## Sr16Nb8PO24N7 (No. 10)
DFT-r2SCAN results
density: 5.14 g/cm³
energy above competing phases: 62 meV/atom
cohesive energy: 5.92 eV/atom

## Rh2In5 (No. 12)
DFT-r2SCAN results
energy of formation: -0.35 eV/atom

## NaTlO2 (No. 166)
DD-r²SCANH with spin-orbit coupling results
calculated band gap: 2.50 eV

## BaAg2SnS4 (No. 23)
QSGW with the vertex results
band gap by QSGW with the vertex: 1.75 eV
least direct gap by QSGW with the vertex: 2.44 eV
measured: band gap 1.88 eV (orthorhombic, single crystal)

## BiMn2O6 (No. 162)
r²SCAN+rVV10 results
net moment: 0.58 μB/atom

## Zr4Zn2S (Fd-3m)
DFT-r2SCAN results
remark: the magnetic order is undecided
largest atomic moment: 0.15 μB
magnetisation: 0.11 T
size of the spin polarisation at Fermi level: 17 %
lead of parallel spins over the best other order: 0.0 meV per magnetic atom

## Cu2Au3 (I4/mmm)
DFT-r2SCAN results
net moment: 0.00 μB/atom

## suredaite (PbSnS3)
r²SCAN+rVV10 results
net moment: 0.00 μB/atom